Calculated properties

Calculations on the (110) tetragonal Rh-Pd compound RhPd surface (space group P4/mmm) (9.6 Å thick layer) with DFT (PBEsol) yield a surface formation energy of 2.31 J/m2.
Calculations on a neutral Se-on-S antisite in NbPtSSe3 (space group P3m1) (24-atom cell) with PBE+D3(BJ) yield a density of states N(E) averaged over approximately E_F ± 0.4 eV of 0.445 states/eV per atom.
With DFT-LDA, we obtain for trigonal TaNbCN (space group P3m1) a density of states N(E) averaged over approximately E_F ± 0.4 eV of 0.501 states/eV per atom.
With PET-MAD-S 1.6 (machine-learned potential), we obtain for the (010) surface of Nb2AsP (space group Imm2) (3.4 Å film) a surface formation energy of 1.96 J/m2.
Calculations on As substituting for Si (As(Si)) (site 1 of 4) in monoclinic ordered TiSi₀.₅Ge₀.₅ (space group Pm) (sublattice concentration 1/8) with optB88-vdW yield a density of states N(E) averaged over approximately E_F ± 0.4 eV of 0.589 states/eV per atom.
With PET-MAD-S 1.6 (machine-learned potential), we obtain for Sr substituting for Cs in Cs2SeBr6 (space group Fm-3m) (1 in 8) an energy of substitution of -1.50 eV.
Calculations on a sheet of PbBr2 (space group R-3m) (1 layer) with DFT-LDA yield an E_vac − E_VBM of 7.30 eV.
Calculations on Li substituting for Ni (Li(Ni)) (next to 4 Mn and 8 Ni) in tetragonal Mn-Fe-Pt-Ni compound MnFePtNi₅ (space group P4/mmm) (with 5% lithium) with DFT (PBEsol) yield a density of states N(E) averaged over approximately E_F ± 0.4 eV of 0.893 states/eV per atom, a spin polarization around the Fermi energy of -18.81 %, a total spin moment m_s of the cell of 37.64 μB and a largest local spin magnetic moment μ_spin of 3.295 μB.
Calculations on As substituting for Si (As(Si)) in orthorhombic WSiGe (space group Cmmm) (sublattice concentration 1/12) with DFT-LDA yield a unit cell dimension a of 4.585 Å, a lattice constant b of 7.980 Å, a cell length c of 4.582 Å, an average distance from the dopant site to its 10 nearest neighbors of 2.685 Å and a volumetric strain based on volume per atom of 0.654 %.
Calculations on orthorhombic Cu₂BiSbS₄ (space group Pmn2₁) with DFT (PBEsol) yield an E_form of -0.31 eV/atom.
Calculations on trigonal Cd₈S₄TeSe₃ (space group P3m1) with PET-OMAD-S (machine-learned potential) yield a G_VRH of 14.98 GPa, a modulus of elasticity (Hill average) of 41.07 GPa, an elastic stiffness c11 of 73.40 GPa, an elastic stiffness c12 of 45.12 GPa, an elastic stiffness c13 of 38.59 GPa and an elastic stiffness c33 of 85.51 GPa.
Calculations on InGaSe2 (space group P3m1) with optB86b-vdW (remark: doubtful: it includes the strain energy of another functional's geometry) yield an E_form of -0.50 eV/atom.
With r2SCAN meta-GGA, we obtain for Pt substituting for Cu (Pt(Cu)) in cubic Li-Be-Ir-Cu compound LiBeIrCu (space group F-43m) (sublattice concentration 1/8) an energy of substitution of -0.96 eV.
Calculations on Cu2SSe (space group P3m1) with r2SCAN meta-GGA yield a density of states N(E) averaged over approximately E_F ± 0.4 eV of 0.338 states/eV per atom.
Calculations on tetragonal Ta-Ru-Al compound TaRu₂Al (space group P4/mmm) with DFT (PBEsol) yield a volume per atom of 14.4 A^3/atom.
With r2SCAN meta-GGA, we obtain for the (110) orthorhombic ordered Ge₀.₂₅Si₀.₇₅ surface (space group Cmcm) (H-terminated 6.3 Å slab) an EA of 3.36 eV.
With DFT-LDA, we obtain for the (100) surface of CaBe2Ge2 (space group P4/nmm) (6.0 Å film) a work function Φ of 4.40 eV.
Calculations on orthorhombic Au-In-Ag compound AuIn₂Ag₂ (space group Fmm2) with PET-OMAD-S (machine-learned potential) yield a volume per atom of 19.3 A^3/atom.
Calculations on a two-dimensional crystal of Y₄C₄IBr₃ with DFT (PBE) yield a calculated E_g of 0.00 eV.
With DFT (PBEsol), we obtain for a neutral C-site vacancy (V(C)) (next to 3 Ti and 3 W) in rhombohedral tungsten titanium carbide (WTi₃C₄) (space group R-3m) (32-atom supercell) a density of states N(E) averaged over approximately E_F ± 0.4 eV of 0.272 states/eV per atom.
With DFT-LDA, we obtain for Cl substituting for O (Cl(O)) in rutile SnO₂ (space group P4₂/mnm) (sublattice concentration 1/32) (remark: doubtful: it includes the strain energy of another functional's geometry) an energy of substitution of 2.89 eV.
With DFT-LDA, we obtain for a two-dimensional crystal of monoclinic titanium tin sulfide (TiSnS₄) (space group C2/m) (1-layer-thick film) a work function Φ of 6.48 eV.
Calculations on a neutral O-site vacancy (V(O)) (site 1 of 6) in monoclinic tantalum niobium oxide (TaNbO₅) (space group P2/m) (28-atom supercell) with DFT (PBEsol) yield a calculated width of the largest electronic gap close to E_F of 2.390 eV and a calculated ε(lowest unoccupied) − ε(highest occupied) of 0.000 eV.
With DFT-LDA, we obtain for β-ZrNBr a directional harmonic mean hole mass ⟨1/m_h*⟩⁻¹ of 0.810 mₑ.
With MACE-MPA-0 (machine-learned potential), we obtain for the (001) rock-salt TiN surface (12.6 Å thick layer) a surface formation energy of 1.25 J/m2.
Calculations on the (010) monoclinic Mg₂CdHg₂S₂Te₃ surface (space group Cm) (6.5 Å thick layer) with HSE06 hybrid DFT yield an E_vac − E_VBM of 5.98 eV.
Calculations on the (11-20) trigonal CV₂ surface (space group P-3m1) (5.7 Å thick layer) with DFT (PBEsol) yield a density of states N(E) averaged over approximately E_F ± 0.2 eV of 0.774 states/eV per atom, a spin polarization around the Fermi energy of 8.96 % and a largest local spin magnetic moment μ_spin of 0.555 μB.
With SCAN, we obtain for a sheet of MgAl2H8 (space group P-3m1) (3 layers) an EA of 2.94 eV.
With DFT (PBEsol), we obtain for the (110) tetragonal Nb-W compound NbW₄ surface (space group I4/mmm) (4.5 Å thick layer) a work function Φ of 4.61 eV.
Calculations on Au substituting for Zn (Au(Zn)) in monoclinic magnesium zinc oxide (Mg₂ZnO₃) (space group P2/m) (sublattice concentration 1/8) with PET-OMat-S (machine-learned potential) yield an energy of substitution of 4.87 eV.
Calculations on Ge substituting for In (Ge(In)) in trigonal InBP₂ (space group P3m1) (sublattice concentration 1/9) with MS2 yield a density of states N(E) averaged over approximately E_F ± 0.4 eV of 0.161 states/eV per atom.
With PBE+D3(BJ), we obtain for a two-dimensional crystal of monoclinic WMoS₂Se₂ (space group Pm) (1-layer-thick film) (remark: doubtful) an EA of 3.49 eV.